First-principles data

Crystal, Symmetry, Case, Theory, Remark, Result, observed
orthorhombic TaTiSi₂, Amm2, -, rev-vdW-DF2, -, D(E) averaged from about 0.2 eV below to about 0.2 eV above E_F 0.586 states/eV per atom; mean Fermi velocity ⟨v_F⟩ 3.934 10⁵ m/s, -
monoclinic KNaYScTe₄, P2/m, -, r²SCAN, doubtful, ε(0) 17.0, -
rhombohedral ordered GaAs₀.₈Sb₀.₂, R3m, fixed In₅As₄Sb cell, r²SCAN, -, nearest-neighbor distance averaged over all atoms 2.644 angstrom; average Ga-site bond length (4 nearest neighbors) 2.686 angstrom, -
Bi2InTe2Se2Cl, Cm, -, PBEsol, -, average distance d_avg from Se to the 3 nearest atoms 2.793 angstrom; average distance d_avg from Te to the 3 nearest atoms 2.982 angstrom, -
monoclinic CoPt₃, C2/m, "(001) plane strained biaxially by +3.6%, remaining dimensions unchanged", PBEsol+SOC, -, D(E) averaged from about 0.2 eV below to about 0.2 eV above E_F 1.328 states/eV per atom; maximum site-projected spin moment 2.067 Bohr magnetons; max. abs. orbital moment on a single atom 0.081 Bohr magnetons, "unstrained CoPt3 (Cu3Au type, Pm-3m): ordered moment 1.64 μB (for Co, atomically ordered)"
monoclinic PtAuBi₃, P2₁/m, -, GAM, doubtful: it relaxed to a cell whose proportions differ from the given one's by over 8%, volume 29.5 Å^3/atom, -
Rb2TlPO4, I-42m, -, AM05, -, volume 19.9 Å^3/atom, -
Ti3Co, P63/mmc, on the lattice of Ti3Ga, TM, -, D(E) averaged from about 0.2 eV below to about 0.2 eV above E_F 1.778 states/eV per atom, -
monoclinic CuAlSSe, Cc, -, PBEsol, -, average high-frequency dielectric constant 7.593; long-wavelength refractive index n_∞ averaged over polarisation directions 2.756, -
cubic AgMgRhH₆, F4̄3m, -, AM05, -, m_e* 0.59 m_e, -
tetragonal Ba₂HFI₂, P4̄m2, under uniaxial strain of +1.6% in the [110] direction, optPBE-vdW, -, volume 29.7 Å^3/atom, -
HgZn4SSe4, I-4m2, -, r²SCAN, -, softest optical mode frequency at q = 0 (negative if unstable) 21.96 cm⁻¹, -